{"formula": "Ru", "sg": "P63/mmc", "case": "in tension along [10-11], other stresses relaxed", "xc": "DFT (PBEsol)", "remark": "not checked against measurements", "engineering strain corresponding to the ideal tensile strength [%]": 10}
{"formula": "formation of Si(OH)3(OS(O)2(OH)) and Si(OH)4 from Si(OH)3(OSi(OH)3) and H2SO4 in water", "case": "non-ionized species at 1 mol·L⁻¹ in pure water, solvent not modeled explicitly", "xc": "LC-ωPBE-D3(BJ)/SMD//B3LYP-D4", "remark": "checked against only a few measurements", "Δ_rG(25 °C) [kJ mol⁻¹]": 14.8}
{"formula": "a-InGaO (In:Ga = 3:1)", "case": "O atom (bonded to 4 In; 2.85 Å from the defect) at an O vacancy (charge +2; the missing O was bonded to 4 In; nearest metals In at 2.3 Å, In at 2.3 Å, In at 2.5 Å, In at 3.0 Å and In at 3.2 Å)", "xc": "HSE06 on r2SCAN geometries", "remark": "such values missed their lab check; a learned potential made the glass; includes a lasting rearrangement of the glass; the sign means little, as η is near 1", "NQCC C_Q for ¹⁷O [MHz]": 3.24}
{"formula": "gaseous Cu2(C14H25N2O)2 in the saturated vapor over solid Cu2(C14H25N2O)2 (C14H25N2O has SMILES COC(=NC1CCCCC1)[N-]C1CCCCC1)", "case": "P21/c phase, molecular solid, 2 formula units in each primitive cell", "xc": "PBE0-D4//rev-vdW-DF2", "remark": "the same calculation in rev-vdW-DF2 missed its lab check on differences between like compounds; melting and decomposition are ignored; this method overstates metal-organics' vapor pressures, on average over tenfold; a very soft mode may overstate the entropy and pressure", "amount fraction at the temperature at which the equilibrium vapour pressure is 1 Torr": 1}
{"formula": "polar orthorhombic (Pca21) ZrO2 with Ge on 6.25% of the cation sites", "case": "(001) film, -2% biaxial strain, Zr30Ge2O64 SQS cell, homogeneous polarization switching via the tetragonal phase", "xc": "r2SCAN+rVV10", "remark": "this method missed its lab check; real films switch at far lower fields", "forward-switching intrinsic E_c, from the steepest gradient of the energy–polarization path [MV/cm]": 12.2, "intrinsic E_c from the steepest slope of the path (backward) [MV/cm]": 9.8}
{"formula": "isolated neutral F–Hf atom pair", "case": "lowest state identified, atoms colliding head-on, vs. initial relative kinetic energy", "xc": "scalar-relativistic CCSD(T)", "remark": "not checked against measurements", "minimum approach distance at an energy of 300 eV [Å]": 0.689, "minimum approach distance at an energy of 1000 eV [Å]": 0.4899, "minimum approach distance at an energy of 3000 eV [Å]": 0.3352}
{"formula": "ordered Ga0.125Al0.875N", "sg": "Cm", "case": "chlorine on the nitrogen site (Cl_{N}), ordered alloy, site 4b, coordination 3 Al + 1 Ga, mean host bond length 1.90 Å", "xc": "DFT (r2SCAN)", "nearest-neighbour distance d_NN of Cl (neighbour: Al), charge +2 [Å]": 2.26, "Cl off-site displacement, q = +2 [Å]": 0.07, "nearest-neighbour distance d_NN of Cl (neighbour: Al), charge +1 [Å]": 2.25, "Cl off-site displacement, q = +1 [Å]": 0.10, "nearest-neighbour distance d_NN of Cl (neighbour: Al), charge 0 [Å]": 2.24, "Cl off-site displacement, q = 0 [Å]": 0.14}
{"formula": "polycrystalline fcc Rh interconnect with a 1 nm non-conducting liner", "case": "trench twice as deep as wide, 295 K, diffuse walls, grain length three times the conductor's width", "xc": "LAK + a Boltzmann-Landauer line model", "remark": "not checked against measurements; some of the line model's inputs missed their lab checks; the functionals differ widely on the bulk resistivity", "R/L (w_trench = 12 nm) [Ω/μm]": 412}
{"formula": "platinum monosilicide (PtSi)", "sg": "Pnma", "case": "isolated 1.12 nm thick (100) slab, 16-atomic-layer slab, Si-terminated on both sides, unrelaxed spacing of 0.96 Å to the subsurface Pt layer", "xc": "PBEsol on rescaled r2SCAN geometries", "remark": "this method missed its lab check on elements' work functions", "electron work function [eV]": 4.99}
{"formula": "SrPt3Al2", "sg": "P6/mmm", "case": "DFT-r2SCAN optimised crystal structure", "xc": "r2SCAN+SOC", "v_F (Fermi-surface average) [×10⁵ m/s]": 9.90}
{"formula": "vacancy-compensated Nd-doped Pca2₁ HfO2, Nd on 6.25% of cation sites and vacancies on 1.56% of O sites", "case": "(111) film, 0% epitaxial strain, one Hf30Nd2O63 SQS supercell", "xc": "r2SCAN+rVV10", "remark": "not checked against measurements", "a-axis lattice parameter [Å]": 5.254, "lattice parameter b [Å]": 5.043, "c lattice parameter [Å]": 5.088}
{"formula": "isolated neutral Li–Ar atom pair", "case": "for the lowest-energy unrestricted determinant found", "xc": "scalar-relativistic CCSD(T)", "remark": "unlike r2SCAN's", "number of excess majority-spin electrons at a distance of 0.05 Å": 1, "number of excess majority-spin electrons at a distance of 0.07 Å": 1, "number of excess majority-spin electrons at a distance of 0.125 Å": 1}
{"formula": "an isolated pair of neutral O and Ir atoms", "case": "lowest electronic state found, relative to the separate atoms", "xc": "scalar-relativistic PBE0", "remark": "not checked against measurements", "interatomic potential at 0.2 Å [eV]": 9604.0, "interatomic potential at 0.25 Å [eV]": 5914.0, "interatomic potential at 0.3 Å [eV]": 3831.3, "interatomic potential at 0.35 Å [eV]": 2554.5, "interatomic potential at 0.4 Å [eV]": 1764.4, "interatomic potential at 0.45 Å [eV]": 1257.0}
{"formula": "gas-phase reaction SeH(iBu) → SeH2 + Me2C=CH2", "xc": "transition-state theory on PBE0-D3(BJ)", "remark": "not checked against measurements", "base-10 logarithm of the high-pressure limiting rate constant (in s⁻¹) at 200 °C": -14.2, "base-10 logarithm of the high-pressure limiting rate constant (in s⁻¹) at 300 °C": -9.2, "base-10 logarithm of the high-pressure limiting rate constant (in s⁻¹) at 400 °C": -5.7}
{"formula": "N2H4 adsorbed on Ir(111) with an F precoverage of 7.8 nm⁻²", "case": "surface cell area 1.03 nm²", "xc": "optB88-vdW//rev-vdW-DF2", "remark": "the same calculation in rev-vdW-DF2 missed its lab check on clean surfaces", "adsorption energy, with more negative values meaning stronger binding [eV]": -3.78, "change in adsorbate binding energy from the clean surface (positive = weakened, negative = strengthened) [eV]": -2.14}
{"formula": "gas-phase reaction SiEtCl3 → SiEtCl2 + Cl", "xc": "ωB97M-V//PBE0-D3(BJ)", "DH_298 (bond dissociation enthalpy) [kJ mol⁻¹]": 475.5, "Gibbs free energy of reaction at 298 K and 1 bar [kJ mol⁻¹]": 434, "Gibbs free energy of reaction at 500 K and 1 bar [kJ mol⁻¹]": 405, "Gibbs free energy of reaction at 700 K and 1 bar [kJ mol⁻¹]": 376}
{"formula": "monoclinic (P21/c) ZrO2 with Ti on 6.25% of the cation sites", "case": "clamped to the polar phase's (001) plane at +3% biaxial strain, in its own lowest orientation, one quasi-random Zr30Ti2O64 cell", "xc": "HSE06 on r2SCAN+rVV10 geometries", "remark": "not checked against measurements", "HOMO offset relative to the polar Pca2_1 film, with levels aligned at the anions [eV]": 0.04, "E_CBM − E_CBM(polar Pca21 film), aligned at the anions [eV]": -0.03}
{"formula": "perovskite SrHfO3 with 2 Y substituting for Hf and 1 O vacancy per 8 formula units", "case": "configuration: lowest-energy found, stress: none, space group: Pm, axes: pseudocubic (a ≤ b ≤ c)", "xc": "r2SCAN+rVV10", "remark": "this method missed its lab check", "soft-mode wavenumber along a [1/cm]": 71, "polar soft-mode frequency ω_SM along b [1/cm]": 225, "soft-mode wavenumber along c [1/cm]": 132, "fractional soft-mode contribution to ε_ion along a": 0.19, "relative contribution of the soft mode to the lattice dielectric constant along b": 0.14, "soft-mode fraction of the ionic dielectric constant along c": 0.09}
{"formula": "pseudomorphic Pd film on W(100)", "xc": "r2SCAN+rVV10", "remark": "this method missed its lab check on wetting; the slab's magnetism may be an artefact; this method wrongly makes the bulk metal magnetic", "energy change per atom on transferring metal from its unstrained bulk to monolayer 1 (negative when it wets) [eV]": -1.17, "energy per atom to add ML 2, referenced to strain-free bulk metal [eV]": -0.32, "energy per atom to add ML 3, referenced to strain-free bulk metal [eV]": 0.25, "difference in surface energy between the 1 ML-covered and clean substrate, film atoms referenced to the bulk metal [J/m^2]": -1.87}
{"formula": "hydroxylated m-ZrO2(-111) with 4.5 bridging OH/nm²", "case": "reaction Ru(tmm)(CO)3 → Ru(tmm)(CO)2* + CO (Ru(tmm)(CO)3 = tricarbonyl(trimethylenemethane)ruthenium) at a full inhibitor layer of aniline (bound by aniline + OH* → C6H6N* + H2O; 2.3 per nm²), 1.33 nm² supercell", "xc": "optB88-vdW//r2SCAN+rVV10", "remark": "not checked against measurements; other bonds change too", "reaction energy from the separated reactants to the separated products [eV]": 0.42}
{"formula": "amorphous InGaZnO4 (cooled at 270 K/ps)", "case": "Zn atom (bonded to 4 O; 3.95 Å from the defect) at an O vacancy holding two H (charge 0; as two H on metals; the missing O was bonded to 2 In and 2 Zn; nearest metals Zn at 1.8 Å, Zn at 2.0 Å, In at 2.2 Å, Ga at 3.4 Å and Ga at 3.5 Å)", "xc": "DFT (r2SCAN)", "remark": "such values missed their lab check; a learned potential made the glass; includes a lasting rearrangement of the glass", "⁶⁷Zn quadrupole coupling constant (C_Q) [MHz]": -14.1, "η_Q": 0.72}
{"formula": "the aqueous reaction H3PO4 + Ti(OH)2(OOH)(NHTi(OH)3) → Ti(OH)2(OOH)(OP(O)(OH)2) + Ti(OH)3(NH2)", "case": "undissociated molecules at 1 mol/L in pure water, no explicit solvent", "xc": "DLPNO-CCSD(T)/CBS//B3LYP-D4 plus ωB97M-V/SMD solvation", "remark": "checked against only a few measurements", "Δ_rG(25 °C) [kJ mol⁻¹]": -85.6}
{"formula": "gaseous TeO2(OH)2⁺", "case": "doublet, cation of: dihydroxodioxotellurium", "xc": "ωB97X-D3(BJ)", "maximum Hirshfeld atomic spin population among the single-atom O ligands at the Te centre": 0.94, "Hirshfeld spin population on each OH ligand": 0.00}
{"formula": "clean monoclinic HfO2(-111) slab", "xc": "HSE06 ΔSCF on r2SCAN+rVV10 geometries", "remark": "its lab check passed, but had no case like this", "O 1s core-level binding energy of an interior atom about 4 Å below the surface (relative to vacuum, calibrated against one experimental peak) [eV]": 535.48}